Formula & Symmetry & System & Functional & Remark & Result & measured \\
\hline
ZnSe & - & +0.5% [110] uniaxial strain & PET-OMat-S (machine-learned potential) & - & isotropic average of the lattice thermal conductivity tensor at 300 K 15.65 W m⁻¹ K⁻¹; isotopically pure lattice thermal conductivity κ$_{pure}$ at 300 K, averaged over x, y and z 16.50 W m⁻¹ K⁻¹ & unstrained ZnSe (cubic, F-43m): thermal conductivity = 18 W/(m K) (single crystal) \\
Sc$_{2}$ZnAl & P4/mmm & under biaxial strain of +1% in the (110) plane & r2SCAN & - & volume per atom 19.2 Å3/atom & - \\
Rb$_{2}$PdF$_{3}$I & Amm2 & - & LC-ωPBE & - & calculated energy gap 7.20 eV & - \\
A15 Nb$_{3}$Sb & - & - & HSEsol & - & electronic density of states near the Fermi level (within about 0.4 eV) 0.432 states/eV per atom & - \\
Ru2Si & P-62m & on the lattice of Co2Si & PBEsol & - & wavenumber of the lowest-lying optical phonon at the Brillouin zone centre (negative if imaginary) 154.4 1/cm & - \\
InAl4As4Sb & R3m & - & HLE17 & - & CBM effective mass 0.10 mₑ & - \\
IrSbAs & P2$_{1}$/c & - & r2SCAN & - & a-axis lattice constant 6.384 angstrom; unit-cell parameter b 6.345 angstrom; c-axis lattice parameter 6.443 angstrom; density 10.80 g/cm3; average nearest-neighbor distance 2.527 angstrom; conventional unit cell angle β 113.6 deg & density = 11.04 g/cm³ (arsenopyrite, 298 K) \\
trirutile-type MgBi$_{2}$O$_{6}$ & - & - & PET-OMat-S (machine-learned potential) & - & wavenumber of the lowest-lying optical phonon at the Brillouin zone centre (negative if imaginary) -90.17 1/cm & - \\
TiMoAl & P6$_{3}$/mmc & - & PET-MAD-S 1.6 (machine-learned potential) & - & volume per atom 15.6 Å3/atom & - \\
rhombohedral CaC$_{6}$ & - & - & r2SCAN & - & electronic density of states near the Fermi level (within about 0.2 eV) 0.192 states/eV per atom & - \\
Sc$_{4}$Au$_{4}$CuAg$_{3}$ & I4mm & - & HISS & - & electronic density of states near the Fermi level (within about 0.4 eV) 0.272 states/eV per atom; mixing energy relative to ScAuAg and ScAuCu in the P4/mmm structure 7.626 meV/atom & - \\
BaZn$_{3}$In & I4mm & - & r²SCAN+SOC & - & volume per atom 23.9 Å3/atom & - \\
Ca2Sn4Se5S & Cmmm & - & PBEsol & - & isotropic shear modulus μ (Hill approximation) 30.23 GPa; VRH Young's modulus 76.68 GPa; max. Γ phonon freq. (computed cell) 196.7 1/cm; mixing energy relative to CaSn$_{2}$S$_{3}$ and CaSn$_{2}$Se$_{3}$ in the I4/mmm structure 0.086 meV/atom; ν (Hill average) 0.268; longitudinal sound velocity v$_{l}$ (polycrystalline) 4.253 km/s & - \\
MoPd3 & R-3m & +2.25% shear strain between [1-100] and [11-20] & EAM (force field) & - & wavenumber of the lowest-lying optical phonon at the Brillouin zone centre (negative if imaginary) 51.88 1/cm & - \\
CsScS2 & P63/mmc & - & HSE06 & - & calculated energy gap 2.66 eV & - \\
Sr$_{2}$TiPtO$_{6}$ & I4/m & - & HSE06 & - & formation enthalpy -2.42 eV per atom & - \\
AlTe & R3m & under an applied pressure of 2 GPa & rev-vdW-DF2 & - & calculated energy gap 0.54 eV & - \\
SrNbO$_{3}$ & Imma & - & r2SCAN & - & formation enthalpy -3.10 eV per atom & - \\
HfZrAg2 & P4mm & - & MACE-MPA-0 (machine-learned potential) & doubtful: it relaxed to a cell whose proportions differ from the given one's by over 8% & incompressibility 103 GPa & - \\
ScB3N4 & P-43m & - & PBEsol & - & incompressibility 272 GPa & - \\
BaPb$_{3}$O$_{4}$ & I4mm & - & PBEsol & doubtful: it relaxed to a cell whose proportions differ from the given one's by over 8%; without LO-TO splitting & maximum zone-center phonon frequency (no LO-TO splitting) 449 1/cm & - \\
CaZn$_{2}$PCl$_{3}$ & Pm & - & PBEsol & - & incompressibility 29 GPa & - \\
Ba$_{3}$HfZr$_{2}$O$_{9}$ & P-3m1 & - & optB88-vdW & doubtful & harmonic mean of the directional hole effective masses 1.270 mₑ & - \\
Cu$_{3}$VSe$_{3}$Te & R3m & - & PBEsol+DMFT & - & maximum dynamically screened moment of a d shell in the paramagnetic state 0.000 μB; max. instantaneous d moment 1.820 μB & - \\